Simulation summary

## PaCuAs2 in P4/nmm
r2SCAN results
maximum local magnetic moment: 0.66 Bohr magnetons
net magnetization: 0.00 T
magnitude of the spin polarization at the Fermi level: 0.0 %
energy change from FM to the most stable non-FM ordering: -6 meV per magnetic atom

## Cu3Au-type MnPt3
r2SCAN results
maximum local magnetic moment: 4.06 Bohr magnetons
net magnetization: 0.89 T
magnitude of the spin polarization at the Fermi level: 22 %
energy change from FM to the most stable non-FM ordering: 29.5 meV per magnetic atom
measured: ordered moment 3.64 μB (Cu3Au type, for Mn, ordered state), saturation magnetisation 0.8 T (annealed, atomically ordered)

## La2MnFe3Si4 in C222, #21
r2SCAN results
maximum local magnetic moment: 3.49 Bohr magnetons
net magnetization: 0.43 T
magnitude of the spin polarization at the Fermi level: 8 %
energy change from FM to the most stable non-FM ordering: -24 meV per magnetic atom

## Hf2Co17 in R-3m, #166
r2SCAN results
maximum local magnetic moment: 1.91 Bohr magnetons
net magnetization: 1.42 T
magnitude of the spin polarization at the Fermi level: 50 %
energy change from FM to the most stable non-FM ordering: 104 meV per magnetic atom

## Ag2Cu2O3 in I4_1/amd, #141
r2SCAN results
maximum local magnetic moment: 0.58 Bohr magnetons
net magnetization: 0.00 T
energy change from FM to the most stable non-FM ordering: -43 meV per magnetic atom

## NaCrVO4 in Imma, #74
r2SCAN results
maximum local magnetic moment: 2.42 Bohr magnetons
net magnetization: 0.30 T

## CoRh2Zn in Fm-3m, #225
r2SCAN results
maximum local magnetic moment: 2.44 Bohr magnetons
net magnetization: 0.85 T
magnitude of the spin polarization at the Fermi level: 81 %

## Ca2VO4 in P2_1/c, #14
r2SCAN+U results
remark: the magnetic order is undecided
maximum local magnetic moment: 0.69 Bohr magnetons
net magnetization: 0.13 T
energy change from FM to the most stable non-FM ordering: 0.0 meV per magnetic atom